Computed values

Calculations on CuPt (P4/mmm, no. 123) (superlattice, 1/1 stacking) with PBE yield a volume per atom of 13.9 Å³/atom.
With PET-OMat-S (machine-learned potential), we obtain for ordered Mo0.5W0.5GeSi (Cmm2, no. 35) (superlattice, 2/2 stacking) a volume per atom of 14.5 Å³/atom.